r2SCAN meta-GGA predicts that orthorhombic AsFe2NSr in Cmcm has a max. atomic moment of 2.61 μB, a spontaneous magnetization of 0.00 T, an abs((N_↑ − N_↓)/(N_↑ + N_↓)) at E_F of 0.0 % and an energy of the lowest non-ferromagnetic order relative to the ferromagnetic state of -357 meV per magnetic atom.
r2SCAN meta-GGA predicts that orthorhombic HfSnY in Pnma has a max. atomic moment of 0.53 μB, a spontaneous magnetization of 0.19 T, an abs((N_↑ − N_↓)/(N_↑ + N_↓)) at E_F of 16 % and an energy of the lowest non-ferromagnetic order relative to the ferromagnetic state of 22 meV per magnetic atom.
r2SCAN meta-GGA gives monoclinic Ag2CsF5 in C2/c a max. atomic moment of 0.42 μB, a spontaneous magnetization of 0.00 T and an energy of the lowest non-ferromagnetic order relative to the ferromagnetic state of -50 meV per magnetic atom.
r2SCAN meta-GGA predicts that monoclinic Cu2Na3O4 in P21/c has a max. atomic moment of 0.59 μB, a spontaneous magnetization of 0.00 T and an energy of the lowest non-ferromagnetic order relative to the ferromagnetic state of -12 meV per magnetic atom.
GGA-PBE gives tetragonal Gd2O2Te in I4/mmm a max. atomic moment of 6.77 μB, a spontaneous magnetization of 0.00 T and an energy of the lowest non-ferromagnetic order relative to the ferromagnetic state of -8 meV per magnetic atom.
r2SCAN meta-GGA gives tetragonal AlGd2Ge2 in P4/mbm a max. atomic moment of 7.13 μB, a spontaneous magnetization of 0.00 T, an abs((N_↑ − N_↓)/(N_↑ + N_↓)) at E_F of 0.0 % and an energy of the lowest non-ferromagnetic order relative to the ferromagnetic state of -36.4 meV per magnetic atom.
In experiments on BaF4Fe (Cmc21), the ordered moment is 4.2 μB (for Fe). GGA-PBE gives orthorhombic BaF4Fe in Cmc21 a max. atomic moment of 3.29 μB, a spontaneous magnetization of 0.00 T and an energy of the lowest non-ferromagnetic order relative to the ferromagnetic state of -42 meV per magnetic atom.
r2SCAN meta-GGA gives orthorhombic EuGaIr in Pnma a max. atomic moment of 6.70 μB, a spontaneous magnetization of 1.35 T, an abs((N_↑ − N_↓)/(N_↑ + N_↓)) at E_F of 46 % and an energy of the lowest non-ferromagnetic order relative to the ferromagnetic state of 9 meV per magnetic atom.
r2SCAN meta-GGA gives Li2CrF4 in C2/m a max. atomic moment of 2.77 μB, a spontaneous magnetization of 0.00 T and an energy of the lowest non-ferromagnetic order relative to the ferromagnetic state of -318 meV per magnetic atom.
r2SCAN meta-GGA gives rhombohedral Fe2NaO6Os in R3 a max. atomic moment of 3.72 μB, a spontaneous magnetization of 0.77 T and an energy of the lowest non-ferromagnetic order relative to the ferromagnetic state of 56 meV per magnetic atom.
r2SCAN+U predicts that monoclinic BaCo3O4 in P2/m has a max. atomic moment of 2.59 μB, a spontaneous magnetization of 0.00 T and an energy of the lowest non-ferromagnetic order relative to the ferromagnetic state of -24 meV per magnetic atom.
r2SCAN meta-GGA predicts that monoclinic CrS2Zn in Pm (remark: the magnetic order is undecided) has a max. atomic moment of 3.31 μB, a spontaneous magnetization of 0.58 T, an abs((N_↑ − N_↓)/(N_↑ + N_↓)) at E_F of 100 % and an energy of the lowest non-ferromagnetic order relative to the ferromagnetic state of 4 meV per magnetic atom.